First-principles data

Formula; System; Functional; Remark; Result
silicon vacancy defect on the (130) surface (Si termination) of C49-structured ZrSi₂; ideal cut, lowest-energy termination; PBEsol + transition-state theory with r2SCAN vibrations; "the same calculation in r2SCAN missed its lab check on pure metals' adatoms; a lower path may exist; this ideal face wouldn't be stable in equilibrium"; lg D_defect (D in cm²/s, 300 °C, ⊥ [001]) -18.2
single calcium atom adsorbed on the Si-terminated (0001) facet of R-3m-structured CaSi₂; ideal cut, lowest-energy termination; r2SCAN + transition-state theory with r2SCAN vibrations; "this method missed its lab check on pure metals' adatoms; this ideal face wouldn't be stable in equilibrium"; decimal logarithm of the defect diffusivity in cm²/s at 300 °C -6.1